Calculated properties

With r2SCAN, we obtain for KTaO3 (R-3) a B0 of 84 GPa. Experimentally, KTaO3 (cubic perovskite, Pm-3m) has a bulk modulus of 235 GPa (adiabatic).
Calculations on Ga2In2AlN5 (R-3m) (on the lattice of Sc2In2AlN5) with MACE-MPA-0 (machine-learned potential) (remark: without LO-TO splitting) yield a highest-frequency Γ mode without LO–TO splitting of 546 cm^-1.
With r2SCAN, we obtain for KLaSi2O6 (Fm-3m) a calculated min. direct gap of 3.734 eV.
With PBEsol on HSE06 bands + spin-orbit coupling, we obtain for RuTaAs (F4̄3m, no. 216) (+3% isotropic strain within the (111) plane) a directionally averaged electron mobility at 300 K of 507.4 cm² V⁻¹ s⁻¹, an average electron mobility μe parallel to the strain plane at 300 K of 582.2 cm² V⁻¹ s⁻¹, a mobility of electrons along the normal to the strained plane at T = 300 K of 358.0 cm² V⁻¹ s⁻¹, a directionally averaged hole mobility at 300 K of 128.5 cm² V⁻¹ s⁻¹, a ⟨μh⟩ in the strained plane (300 K) of 124.6 cm² V⁻¹ s⁻¹ and a μh (300 K, perpendicular to the strained plane) of 136.3 cm² V⁻¹ s⁻¹.
With PBEsol, we obtain for TaTi₂LuO₈ (I4̄m2, no. 119) a calculated min. direct gap of 2.764 eV.
Calculations on Bi₆Ag₃PtNi₂ (R3̄, no. 148) (-0.5% isotropic strain within the (0001) plane) with r2SCAN (remark: without LO-TO splitting) yield a highest-frequency Γ mode without LO–TO splitting of 161 cm^-1.
Calculations on Na3HCl2 (P-3m1) with GAM (remark: without LO-TO splitting) yield a highest-frequency Γ mode without LO–TO splitting of 675 cm^-1.
With PBEsol, we obtain for CaLa3Cd4Si4 (C2/m) a DOS near EF (about ±0.4 eV) of 0.566 states/eV per atom, a shear modulus (VRH average) of 36.49 GPa, a Young's modulus (Voigt–Reuss–Hill average) of 92.02 GPa, a highest Gamma-point phonon wavenumber of the calculated cell of 315.9 cm^-1, a ν_VRH of 0.261 and a longitudinal sound speed in the polycrystalline material of 4.361 km/s.
Calculations on Ti2NbSn (Ama2) with r2SCAN+SOC yield a formation energy of -0.30 eV/atom.
Calculations on Ca3GaO (Pm-3m) (-0.8% biaxial strain in the (001) plane) with TM (remark: doubtful: the k-mesh, or the interpolation on it, may be too coarse) yield a volume per atom of 21.5 Å^3/atom.
Calculations on Ge (P43212) with r2SCAN yield a B0 of 69 GPa. Experimentally, it has a bulk modulus of 76 GPa (Ge-III, st12, pressure derivative fixed at 5, compression).
With revTPSS, we obtain for PdSnSeS2 (C2/m) (remark: doubtful: it includes the strain energy of another functional's geometry) a formation energy of -0.31 eV/atom.
With AM05, we obtain for Co₅Cr (Cmmm, no. 65) (remark: doubtful) a DOS near EF (about ±0.2 eV) of 1.335 states/eV per atom, a spin polarization near the Fermi level of -37.52 % and a maximum local spin moment of 1.553 μ_B.
With PBEsol, we obtain for Sc6Ru2LiAg3 (I4mm) a longitudinal sound speed in the polycrystalline material of 4.870 km/s, a vt (polycrystal) of 2.576 km/s and a θD from elastic constants of 326.1 K.
Calculations on ScY₃O (Pm3̄m, no. 221) with optB86b-vdW yield a DOS near EF (about ±0.2 eV) of 1.196 states/eV per atom.
Calculations on orthorhombic InYO₃ ((001) in-plane biaxial strain of +3%, no out-of-plane cell relaxation) with HSE06 yield a calculated min. direct gap of 3.859 eV, an E(ε) − E(0) of 25.89 meV/atom and an average in-plane stress (tensile positive) of 9.986 GPa.